DFT results

Task: estimate the HSE06 result for YScCu2 in P4/mmm.
Answer: D(E) averaged from about 0.2 eV below to about 0.2 eV above E_F 0.500 states/eV per atom and ⟨v_F⟩ 5.544 10⁵ m/s

Q: What does r2SCAN+SOC give for Sc substituting for Ti (site 1 of 3) in Ti5Ta3C4 in R3m (1 in 20) (remark: doubtful)?
A: The energy of substitution is 0.40 eV.